DFT results

[HSE] HfMo₃Se₂Te₆ (P3m1), +2.4% uniaxial strain along [0001], other dimensions held: calculated band gap = 0.00 eV
[DD-PBE0] Ba₃SrPb₂O₈ (Amm2): calculated band gap = 2.89 eV
[HSE] FeBr₃ (R-3), at 1 GPa: calculated band gap = 2.36 eV
[r2SCAN+rVV10] Bi₃SbSe₂Te₄ (Pm): calculated band gap = 0.43 eV